Relaxed structures from a DFT study of the gas-phase protolysis Pt(CH3)(cod)F + HF → Pt(cod)F2 + CH4; cod: 1,5-cyclooctadiene

They can include metastable forms and fragments. Learned potentials proposed many of the starting structures.

A free molecule (9 C, 1 F, 15 H and 1 Pt atoms, singlet), relaxed in ωB97X-D3(BJ):
26
pbc="F F F"
Pt -0.01 1.273 -0.373
C 1.224 2.808 0.132
H 2.123 2.508 0.696
H 1.525 3.313 -0.798
H 0.646 3.528 0.735
C 0.511 0.2 1.344
H 0.977 0.891 2.055
C 1.312 -0.233 0.262
H 2.326 0.177 0.216
C 1.111 -1.553 -0.478
H 2.093 -1.927 -0.803
H 0.722 -2.308 0.221
C 0.199 -1.426 -1.715
H 0.805 -1.096 -2.572
H -0.212 -2.413 -1.99
C -0.925 -0.423 -1.553
H -1.234 0.108 -2.46
C -1.71 -0.261 -0.435
H -2.577 0.402 -0.527
C -1.623 -1.123 0.812
H -1.291 -2.134 0.536
H -2.634 -1.242 1.229
C -0.705 -0.521 1.893
H -1.277 0.216 2.478
H -0.388 -1.302 2.607
F -0.987 2.539 -1.513

A free molecule (8 C, 2 F, 12 H and 1 Pt atoms, singlet), relaxed in ωB97X-D3(BJ):
23
pbc="F F F"
Pt -1.366 -0.696 -0.688
C -0.173 -1.148 1.01
H -0.517 -2.136 1.331
C -1.025 -0.067 1.297
H -1.956 -0.306 1.822
C -0.629 1.396 1.286
H -1.561 1.982 1.278
H -0.109 1.653 2.226
C 0.221 1.784 0.062
H 0.08 2.853 -0.154
H 1.294 1.657 0.269
C -0.156 0.979 -1.175
H -0.719 1.506 -1.954
C 0.489 -0.206 -1.567
H 0.379 -0.498 -2.617
C 1.595 -0.904 -0.799
H 1.686 -1.919 -1.216
H 2.56 -0.403 -0.99
C 1.314 -1.002 0.712
H 1.71 -0.125 1.245
H 1.846 -1.872 1.124
F -2.828 -1.792 -0.032
F -2.136 -0.738 -2.471

The reactants' complex (9 C, 2 F, 16 H and 1 Pt atoms, singlet), relaxed in ωB97X-D3(BJ):
28
pbc="F F F"
Pt -1.115 -0.278 -0.212
C -2.767 -0.972 0.742
H -3.164 -1.806 0.142
H -2.595 -1.313 1.775
H -3.52 -0.167 0.747
C 0.79 -0.235 -1.475
H 0.409 -0.508 -2.465
C 0.576 1.062 -1.073
H 0.022 1.702 -1.769
C 1.274 1.733 0.095
H 1.433 2.793 -0.156
H 2.276 1.3 0.223
C 0.469 1.65 1.405
H -0.284 2.453 1.416
H 1.126 1.831 2.275
C -0.275 0.344 1.595
H -1.075 0.394 2.341
C 0.209 -0.945 1.271
H -0.275 -1.784 1.781
C 1.611 -1.232 0.741
H 1.933 -2.214 1.12
H 2.316 -0.503 1.166
C 1.69 -1.246 -0.797
H 2.733 -1.098 -1.128
H 1.393 -2.241 -1.161
F -2.258 -0.221 -1.864
F -1.223 0.995 -3.71
H -1.71 0.507 -3.026
